Q: What does HSE06 on r2SCAN geometries give for an O atom (bonded to 3 In; 2.72 Å from the defect) at interstitial H (charge +1; as a hydroxyl; nearest metals In at 2.6 Å, In at 2.6 Å, In at 2.6 Å, In at 2.8 Å and In at 3.4 Å) in a-In-Zn-O (cation ratio In:Zn = 5:1) (remark: such values missed their lab check; a learned potential made the glass)?
A: The electric quadrupole coupling constant C_Q of the O-17 nucleus is 5.11 MHz.

Task: estimate the HSE06 on r2SCAN geometries result for an O atom (bonded to 1 In and 2 Ga; 3.44 Å from the defect) at an O vacancy (charge +2; the missing O was bonded to 2 Ga and 1 Zn; nearest metals Ga at 2.0 Å, Ga at 2.3 Å, Ga at 2.6 Å, Zn at 2.7 Å and In at 3.4 Å) in amorphous oxide with a metal composition of In:Ga:Zn = 1:4:1 (remark: such values missed their lab check; a learned potential made the glass; includes a lasting rearrangement of the glass).
Answer: electric quadrupole coupling constant C_Q of the O-17 nucleus 5.38 MHz

Q: What does HSE06 on r2SCAN geometries give for an O atom (bonded to 1 In and 2 Ga; to 2 In and 2 Ga without the defect; 2.29 Å from the defect) at an O vacancy holding one H (charge +1; as H on metal; the missing O was bonded to 2 In and 2 Ga; nearest metals Ga at 1.9 Å, Ga at 2.4 Å, In at 2.4 Å, In at 2.8 Å and In at 3.4 Å) in amorphous In-Ga-Zn oxide (In:Ga:Zn = 2:3:1) (remark: such values missed their lab check; a learned potential made the glass)?
A: The electric quadrupole coupling constant C_Q of the O-17 nucleus is 5.87 MHz.

Q: What does r²SCAN give for an O atom (bonded to 2 In and 2 Zn at 1.96 to 2.23 Å) in amorphous In-Zn oxide (In:Zn = 1:5) (defect-free, quenched sample 5) (remark: such values missed their lab check; a learned potential made the glass)?
A: The electric quadrupole coupling constant C_Q of the O-17 nucleus is 4.24 MHz and the η<sub>Q</sub> is 0.07.

Task: estimate the HSE06 on r2SCAN geometries result for an O atom (bonded to 1 In and 3 Zn at 1.93 to 2.14 Å) in a-In-Zn-O (cation ratio In:Zn = 2:1) (defect-free, quenched sample 8) (remark: such values missed their lab check; a learned potential made the glass).
Answer: electric quadrupole coupling constant C_Q of the O-17 nucleus 2.29 MHz

Q: What does LAK on r2SCAN geometries give for an O atom (bonded to 4 Zn; 3.82 Å from the defect) at interstitial H (charge -1; as a hydroxyl; nearest metals Zn at 2.2 Å, Zn at 2.4 Å, Zn at 2.4 Å, Zn at 2.4 Å and Zn at 2.8 Å) in a-Ga-Zn-O (cation ratio Ga:Zn = 1:5) (remark: such values missed their lab check; a learned potential made the glass; it may ionize in a larger cell; metals trap two of the electrons, and in HSE06 such forms are almost never as stable as charge +1; includes a lasting rearrangement of the glass; the sign means little, as η is near 1)?
A: The electric quadrupole coupling constant C_Q of the O-17 nucleus is 1.76 MHz.

Task: estimate the LAK on r2SCAN geometries result for an O atom (bonded to 3 In; 2.37 Å from the defect) at an O vacancy with one H 2.3 Å away (charge -1; as H on metal; the missing O was bonded to 3 In; the metals nearest to the vacant site are In at 1.3 Å, In at 2.0 Å, In at 2.5 Å, In at 3.7 Å and In at 3.8 Å) in a-In-Ga-O (cation ratio In:Ga = 3:1) (remark: such values missed their lab check; a learned potential made the glass; the structure isn't a minimum in HSE06; it may ionize in a larger cell; metals trap two of the electrons, and in HSE06 such forms are almost never as stable as charge +1).
Answer: electric quadrupole coupling constant C_Q of the O-17 nucleus 3.44 MHz

Task: estimate the HSE06 on r2SCAN geometries result for an O atom (bonded to 3 In and 1 Ga at 1.93 to 2.56 Å) in a-In-Ga-O (cation ratio In:Ga = 1:2) (defect-free, quenched sample 5) (remark: such values missed their lab check; a learned potential made the glass).
Answer: electric quadrupole coupling constant C_Q of the O-17 nucleus 3.60 MHz

Q: What does LAK on r2SCAN geometries give for an O atom (bonded to 1 In, 1 Ga and 1 Zn; 2.93 Å from the defect) at an O vacancy holding one H (charge -1; as H on metal; the missing O was bonded to 2 In, 1 Ga and 1 Zn; nearest metals In at 1.8 Å, In at 2.2 Å, Ga at 2.4 Å, Zn at 2.8 Å and Zn at 3.4 Å) in amorphous oxide with a metal composition of In:Ga:Zn = 2:1:3 (remark: such values missed their lab check; a learned potential made the glass; it may ionize in a larger cell; metals trap two of the electrons, and in HSE06 such forms are almost never as stable as charge +1; includes a lasting rearrangement of the glass)?
A: The electric quadrupole coupling constant C_Q of the O-17 nucleus is 4.47 MHz.

Q: What does HSE06 on r2SCAN geometries give for an O atom (bonded to 2 Ga and 1 Zn; 3.19 Å from the defect) at an O vacancy with one H 2.2 Å away (charge -1; as H on metal; the missing O was bonded to 1 Ga and 3 Zn; the metals nearest to the vacant site are Zn at 1.5 Å, Zn at 1.9 Å, Zn at 2.1 Å, Ga at 2.3 Å and Ga at 3.4 Å) in amorphous Ga-Zn oxide (Ga:Zn = 1:1) (remark: such values missed their lab check; a learned potential made the glass; the structure isn't a minimum in HSE06; metals trap two of the electrons)?
A: The electric quadrupole coupling constant C_Q of the O-17 nucleus is 5.49 MHz.

Q: What does r²SCAN give for an O atom (bonded to 2 Ga and 1 Zn; 3.89 Å from the defect) at interstitial H (charge +1; as a hydroxyl; nearest metals Ga at 2.3 Å, Ga at 2.6 Å, Ga at 2.7 Å, Ga at 3.1 Å and Ga at 3.3 Å) in a-Ga-Zn-O (cation ratio Ga:Zn = 2:1) (remark: such values missed their lab check; a learned potential made the glass; includes a lasting rearrangement of the glass; the sign means little, as η is near 1)?
A: The electric quadrupole coupling constant C_Q of the O-17 nucleus is -4.84 MHz and the η<sub>Q</sub> is 0.96.

Q: What does HSE06 on r2SCAN geometries give for an O atom (bonded to 1 In and 2 Ga; 2.67 Å from the defect) at interstitial H (charge -1; as H on metal; nearest metals In at 1.8 Å, In at 2.0 Å, Ga at 2.8 Å, Ga at 2.8 Å and In at 3.2 Å) in a-In-Ga-O (cation ratio In:Ga = 1:5) (remark: such values missed their lab check; a learned potential made the glass; usually not the lowest form at this charge; includes a lasting rearrangement of the glass)?
A: The electric quadrupole coupling constant C_Q of the O-17 nucleus is 3.75 MHz.

Q: What does r²SCAN give for an O atom (bonded to 1 In, 2 Ga and 1 Zn at 1.87 to 2.57 Å) in amorphous oxide with a metal composition of In:Ga:Zn = 3:2:1 (defect-free, quenched sample 8) (remark: such values missed their lab check; a learned potential made the glass)?
A: The electric quadrupole coupling constant C_Q of the O-17 nucleus is 2.72 MHz and the η<sub>Q</sub> is 0.85.

Q: What does r²SCAN give for an O atom (bonded to 3 In and 1 Zn at 1.97 to 2.32 Å) in amorphous In-Zn oxide (In:Zn = 1:1) (defect-free, quenched sample 6) (remark: such values missed their lab check; a learned potential made the glass)?
A: The electric quadrupole coupling constant C_Q of the O-17 nucleus is 2.49 MHz and the η<sub>Q</sub> is 0.59.

Q: What does HSE06 on r2SCAN geometries give for an O atom (bonded to 3 In and 1 Ga; 3.02 Å from the defect) at interstitial H (charge -1; as a hydroxyl; nearest metals Ga at 2.5 Å, In at 2.7 Å, Ga at 2.7 Å, In at 2.9 Å and Ga at 3.1 Å) in amorphous oxide with a metal composition of In:Ga:Zn = 3:1:1 (remark: such values missed their lab check; a learned potential made the glass; it may ionize in a larger cell; metals trap two of the electrons, and in HSE06 such forms are almost never as stable as charge +1; includes a lasting rearrangement of the glass)?
A: The electric quadrupole coupling constant C_Q of the O-17 nucleus is 2.80 MHz.

Task: estimate the r²SCAN result for an O atom (bonded to 2 In and 1 Zn; 3.06 Å from the defect) at an O vacancy holding two H (charge +2; as one H on metal and a hydroxyl; the missing O was bonded to 2 In and 1 Ga; nearest metals Ga at 1.8 Å, In at 2.3 Å, In at 2.4 Å, Zn at 3.4 Å and Zn at 3.7 Å) in amorphous oxide with a metal composition of In:Ga:Zn = 5:1:6 (remark: such values missed their lab check; a learned potential made the glass).
Answer: electric quadrupole coupling constant C_Q of the O-17 nucleus 6.34 MHz and η<sub>Q</sub> 0.53

Task: estimate the LAK on r2SCAN geometries result for an O atom (bonded to 1 In, 1 Ga and 2 Zn; 3.42 Å from the defect) at interstitial H (charge -1; as a hydroxyl; nearest metals Zn at 2.6 Å, Zn at 2.7 Å, In at 2.7 Å, Ga at 3.0 Å and Zn at 3.2 Å) in amorphous oxide with a metal composition of In:Ga:Zn = 2:1:2 (remark: such values missed their lab check; a learned potential made the glass; it may ionize in a larger cell; metals trap two of the electrons, and in HSE06 such forms are almost never as stable as charge +1; includes a lasting rearrangement of the glass).
Answer: electric quadrupole coupling constant C_Q of the O-17 nucleus -3.51 MHz

Q: What does LAK on r2SCAN geometries give for an O atom (bonded to 2 Ga and 1 Zn; 3.08 Å from the defect) at an O vacancy (charge 0; the missing O was bonded to 2 In and 2 Zn; nearest metals Zn at 1.4 Å, In at 1.8 Å, Zn at 2.3 Å, In at 3.1 Å and Zn at 3.2 Å) in amorphous oxide with a metal composition of In:Ga:Zn = 1:3:2 (remark: such values missed their lab check; a learned potential made the glass)?
A: The electric quadrupole coupling constant C_Q of the O-17 nucleus is 4.91 MHz.

Task: estimate the LAK on r2SCAN geometries result for an O atom (bonded to 3 In; 3.80 Å from the defect) at interstitial H (charge -1; as a hydroxyl; nearest metals In at 2.8 Å, In at 2.8 Å, In at 3.0 Å, In at 3.0 Å and In at 3.2 Å) in a-In-Ga-O (cation ratio In:Ga = 2:1) (remark: such values missed their lab check; a learned potential made the glass; metals trap two of the electrons, and in HSE06 such forms are almost never as stable as charge +1; includes a lasting rearrangement of the glass).
Answer: electric quadrupole coupling constant C_Q of the O-17 nucleus 3.88 MHz

Task: estimate the LAK on r2SCAN geometries result for an O atom (bonded to 2 Ga and 1 Zn; 2.37 Å from the defect) at an O vacancy (charge +2; the missing O was bonded to 4 Zn; nearest metals Zn at 2.2 Å, Zn at 2.6 Å, Zn at 2.8 Å, Ga at 3.1 Å and Zn at 3.3 Å) in a-Ga-Zn-O (cation ratio Ga:Zn = 1:2) (remark: such values missed their lab check; a learned potential made the glass; includes a lasting rearrangement of the glass).
Answer: electric quadrupole coupling constant C_Q of the O-17 nucleus 4.25 MHz

Task: estimate the LAK on r2SCAN geometries result for an O atom (bonded to 1 In, 1 Ga and 2 Zn; 2.89 Å from the defect) at interstitial H (charge -1; as a hydroxyl; nearest metals Zn at 2.3 Å, Zn at 2.3 Å, Zn at 2.6 Å, Zn at 2.7 Å and In at 2.8 Å) in amorphous In-Ga-Zn oxide (In:Ga:Zn = 1:3:6) (remark: such values missed their lab check; a learned potential made the glass; metals trap two of the electrons, and in HSE06 such forms are almost never as stable as charge +1).
Answer: electric quadrupole coupling constant C_Q of the O-17 nucleus 3.89 MHz

Task: estimate the HSE06 on r2SCAN geometries result for an O atom (bonded to 1 In and 2 Ga; 3.37 Å from the defect) at interstitial H (charge +1; as a hydroxyl; nearest metals Zn at 2.3 Å, Zn at 2.6 Å, In at 2.7 Å, Ga at 2.7 Å and Zn at 2.7 Å) in a-InGaZnO<sub>4</sub> obtained at a quenching rate of 270 K ps⁻¹ (remark: such values missed their lab check; a learned potential made the glass).
Answer: electric quadrupole coupling constant C_Q of the O-17 nucleus 4.11 MHz

Q: What does r²SCAN give for an O atom (bonded to 2 Ga and 2 Zn; 3.10 Å from the defect) at an O vacancy (charge 0; the missing O was bonded to 1 In and 2 Ga; nearest metals Ga at 1.6 Å, In at 1.9 Å, Ga at 2.4 Å, Zn at 2.8 Å and In at 3.6 Å) in amorphous In-Ga-Zn oxide (In:Ga:Zn = 1:2:1) (remark: such values missed their lab check; a learned potential made the glass)?
A: The electric quadrupole coupling constant C_Q of the O-17 nucleus is -1.52 MHz and the η<sub>Q</sub> is 0.45.

Q: What does HSE06 on r2SCAN geometries give for an O atom (bonded to 2 In and 2 Zn; 2.97 Å from the defect) at an O vacancy (charge +2; the missing O was bonded to 1 In, 1 Ga and 1 Zn; nearest metals Ga at 1.8 Å, Zn at 2.1 Å, In at 2.4 Å, Zn at 3.3 Å and In at 3.4 Å) in amorphous oxide with a metal composition of In:Ga:Zn = 5:1:3 (remark: such values missed their lab check; a learned potential made the glass)?
A: The electric quadrupole coupling constant C_Q of the O-17 nucleus is 3.86 MHz.